Compound, System, Method, Remark, "Theoretical intrinsic coercivity from the steepest slope of the polarization-reversal path, forward [MV/cm]", "Intrinsic coercive field for backward switching, from the steepest slope of the energy path [MV/cm]"
Mg-Ti co-doped wurtzite GaN with 16.7% Mg and 16.7% Ti on the cation sites, "(0001) film at -2% biaxial strain, one quasi-random Ga32Mg8Ti8N48 cell, uniform polarization reversal through the layered hexagonal structure", r²SCAN, the same calculation in r2SCAN+rVV10 missed its lab check; real films switch at far lower fields, 38.4, 37.9